Formula  System  Theory  Remark  In 1s binding energy shift in the initial-state approximation, relative to the In mean in the pristine film [eV]  Initial-state In 1s core-level shift (CLS) from the same atom's binding energy in the pristine structure [eV]
a-In2O3  In atom (bonded to 4 O; to 5 O without the defect; 3.34 Å from the defect) at two interstitial H from a split H2 (charge 0; as one H on metal and a hydroxyl; the metals nearest to either H are In at 1.7 Å, In at 2.7 Å, In at 2.8 Å, In at 2.9 Å and In at 3.2 Å)  DFT-r2SCAN  not checked against measurements; a learned potential made the glass; includes a lasting rearrangement of the glass; with the core hole its sign may differ  0.60  0.03
In-Ga-Zn oxide (amorphous, 10:1:1 metal atomic ratio)  In atom (with a share of the trapped electrons; neighbours O at 2.17, 2.30, 2.33 and 2.58 Å; nearest metal In at 3.02 Å; 1.56 Å from the defect) at an O vacancy holding one H (charge -1; as H on metal; the missing O was bonded to 2 In and 1 Ga; nearest metals In at 1.6 Å, In at 2.1 Å, Ga at 2.4 Å, Zn at 3.6 Å and In at 3.9 Å)  DFT-r2SCAN  not checked against measurements; a learned potential made the glass; it may ionize in a larger cell; metals trap two of the electrons, and in HSE06 such forms are almost never as stable as charge +1; without the cell's charged background, about 0.2 eV higher per unit of positive charge; with the core hole its sign may differ  0.50  0.31
a-InGaO (In:Ga = 1:2)  In atom (bonded to 4 O; 3.12 Å from the defect) at interstitial H (charge -1; as H on metal; nearest metals In at 1.7 Å, In at 2.3 Å, Ga at 3.0 Å, In at 3.1 Å and Ga at 3.1 Å)  DFT-r2SCAN  not checked against measurements; a learned potential made the glass; usually not the lowest form at this charge; without the cell's charged background, about 0.2 eV higher per unit of positive charge; with the core hole its sign may differ  0.40  0.06
a-InZnO (In:Zn = 5:1)  In atom (bonded to 5 O; to 4 O without the defect; 2.58 Å from the defect) at interstitial H (charge -1; as a hydroxyl; nearest metals Zn at 2.5 Å, In at 2.6 Å, In at 2.9 Å, In at 2.9 Å and In at 3.0 Å)  DFT-r2SCAN  not checked against measurements; a learned potential made the glass; it may ionize in a larger cell; metals trap two of the electrons, and in HSE06 such forms are almost never as stable as charge +1; without the cell's charged background, about 0.2 eV higher per unit of positive charge; with the core hole its sign may differ  0.14  -0.51